Formula & Symmetry & Case & Functional & Remark & Result & lab value \\
\hline
Ti$_3$VC$_2$N$_2$ & R3m & S$_{\mathrm{C}}$ defect (next to 3 Ti and 3 V), 12.5% S-doped & LAK & - & density of states within about 0.4 eV of the Fermi level 0.368 states/eV per atom & - \\
Ta$_3$NbN$_4$O$_4$ & Cm & - & vdW-DF-cx & doubtful & hole mass (harmonic mean over directions) 1.083 m_e & - \\
W3MoTe8 & Pmm2 & neutral W vacancy (site 1 of 3), 24-atom cell & rev-vdW-DF2 & - & mean outward shift of the defect site's first shell of neighbours -0.075 Å; largest shift of a host atom 0.109 Å & - \\
rutile SnO$_2$(001) & P4$_2$/mnm & t$_{film}$ = 6.4 Å & PBE & - & calculated band gap 0.90 eV & bulk SnO2 (rutile, P42/mnm): band gap = 3.5 eV \\